{"formula": "Sb2 Se1 Te2", "case": "2D form, two layers, turned 180°, Te over Se", "xc": "HSE06@PBE", "remark": "doubtful", "electron affinity [eV]": 4.74}
{"formula": "zirconium disulfide (ZrS2)", "case": "2D form", "xc": "DFT-LDA", "electron affinity [eV]": 5.59}
{"formula": "tungsten disulfide (WS2)", "case": "2D form, two layers, turned 180°, S over W", "xc": "PBE+D3(BJ)", "electron affinity [eV]": 3.91}
{"formula": "S1 Se1 Zr1", "case": "2D form", "xc": "DFT (PBE)", "electron affinity [eV]": 5.22}
{"formula": "molybdenum diselenide (MoSe2)", "case": "2D form, two layers, turned 180°, Se over a hollow", "xc": "DFT (PBEsol)", "electron affinity [eV]": 3.96}
{"formula": "gallium selenide (GaSe)", "case": "2D form, two layers, turned 180°, Se over Ga", "xc": "DFT-LDA", "electron affinity [eV]": 4.15}
{"formula": "InSe", "case": "sheet, two layers, turned 180°, Se over a hollow", "xc": "PBE+D3", "electron affinity [eV]": 4.57}
{"formula": "lead chloride (PbCl2)", "case": "2D form", "xc": "r2SCAN meta-GGA", "electron affinity [eV]": 4.12}
{"formula": "In2TeSe", "case": "sheet, two layers, turned 180°, Se over In", "xc": "optB88-vdW", "remark": "doubtful", "electron affinity [eV]": 3.96}
{"formula": "Bi2 Se1 Te2", "case": "2D form", "xc": "DFT (PBE)", "remark": "doubtful", "electron affinity [eV]": 4.81}
{"formula": "tin diselenide (SnSe2)", "case": "2D form, two layers, parallel, Se over a deeper Se", "xc": "rev-vdW-DF2", "electron affinity [eV]": 5.54}
{"formula": "ordered In0.5Ga0.5Se", "case": "2D form", "xc": "PBE+D3(BJ)", "remark": "doubtful", "electron affinity [eV]": 4.28}
{"formula": "Hg1 Pb1 Te2", "case": "2D form, two layers, parallel, Te over a hollow", "xc": "r2SCAN+rVV10", "remark": "doubtful", "electron affinity [eV]": 4.76}
{"formula": "tungsten ditelluride (WTe2)", "case": "2D form", "xc": "r2SCAN meta-GGA", "electron affinity [eV]": 3.60}
{"formula": "titanium diselenide (TiSe2)", "case": "2D form, two layers, turned 180°, Se over Se", "xc": "PBE+D3(BJ)", "electron affinity [eV]": 5.62}
{"formula": "AsSbSe2Te", "case": "sheet, two layers, turned 180°, Se over Te", "xc": "PBE+D3", "remark": "doubtful", "electron affinity [eV]": 4.54}
{"formula": "ordered GaTe0.5Se0.5", "case": "2D form, two layers, turned 180°, Te over a hollow", "xc": "DFT-LDA", "remark": "doubtful", "electron affinity [eV]": 4.61}
{"formula": "MoTe2", "case": "sheet", "xc": "rev-vdW-DF2", "electron affinity [eV]": 3.97}
{"formula": "Mo1 S1 Se1", "case": "2D form", "xc": "PBE+D3(BJ)", "remark": "doubtful", "electron affinity [eV]": 3.58}
{"formula": "S1 Te1 W1", "case": "2D form, two layers, parallel, S over Te", "xc": "HSE06 hybrid DFT", "remark": "doubtful", "electron affinity [eV]": 2.90}
{"formula": "tin disulfide (SnS2)", "case": "2D form, two layers, parallel, S over S", "xc": "DFT-LDA", "electron affinity [eV]": 5.45}
{"formula": "Mo1 Se1 Te1", "case": "2D form, two layers, turned 180°, Te over a hollow", "xc": "rev-vdW-DF2", "remark": "doubtful", "electron affinity [eV]": 5.04}
{"formula": "ordered In0.5Ga0.5Se0.5Te0.5", "case": "2D form, two layers, turned 180°, Te over Se", "xc": "DFT-LDA", "remark": "doubtful", "electron affinity [eV]": 4.72}
{"formula": "Se1 Te1 W1", "case": "2D form, two layers, turned 180°, Se over W", "xc": "rVV10", "remark": "doubtful", "electron affinity [eV]": 3.43}